Calculated properties

An O atom (bonded to 1 In and 3 Zn; 3.88 Å from the defect) at interstitial H (charge -1; as a hydroxyl; nearest metals In at 2.3 Å, Zn at 2.5 Å, In at 2.5 Å, In at 2.7 Å and Zn at 3.0 Å) in a-InGaZnO (In:Ga:Zn = 5:1:3) was studied in LAK on r2SCAN geometries (remark: such values missed their lab check; a learned potential made the glass; metals trap two of the electrons, and in HSE06 such forms are almost never as stable as charge +1; includes a lasting rearrangement of the glass), where its ¹⁷O quadrupolar coupling constant C_Q equals 3.30 MHz. Within ωB97M-V/SMD//B3LYP-D4, silicon oxidation by aqueous H2O2 in the cluster approximation (Si-Si bond of Si(OH)3-SiH(SiH3)2) (3 more waters included explicitly, 1 mol dm⁻³ etchant, oxidation proceeds stepwise) (remark: this method missed its lab check) is found to have a reactant complex (RC) electronic energy relative to infinitely separated reactants of -46.1 kJ mol⁻¹, an electronic energy of the first transition structure (Si–O formation accompanied by H transfer) measured from the reactants at infinite separation of 6.6 kJ mol⁻¹, a ΔE_elec of the first intermediate (adduct) vs. separated reactants of 5.7 kJ mol⁻¹, an electronic energy of the second transition state (hydrogen transfer) with respect to the isolated reactants of 17.2 kJ mol⁻¹, an electronic energy of the second intermediate (adduct) relative to the isolated reactants of -11.5 kJ mol⁻¹ and an electronic energy of the third transition state relative to the separated reactants (Si-O forms, Si-Si breaks, O-O breaks and 2 H transfers) of 38.6 kJ/mol.